Calculated properties

Calculations on LaZnGaAl₂ in Imm2, orthorhombic with MACE-MPA-0 (machine-learned potential) yield an E_form of -0.46 eV/atom.

With DFT (r2SCAN), we obtain for Na₂CuAg₃Cl₆ in C2, monoclinic (-1.2% equibiaxial strain in (100)) an average volume per atom of 25.2 Å³ per atom.